Computed values

According to r2SCAN, wurtzite-structure GaN with 25% of its cation sites occupied by Sc ((0001) film, biaxial strain ε = -1%, one quasi-random cation arrangement in a Ga36Sc12N48 cell) (remark: not checked against measurements) has a longitudinal sound speed along c at open circuit of 7.51 km/s.
According to RPBE on r2SCAN geometries, a Ga dopant on an Al site (GaAl) in NiAl intermetallic in Pm-3m (remark: not checked against measurements) has a solution energy (against bulk Ga and bulk Al) of 0.60 eV.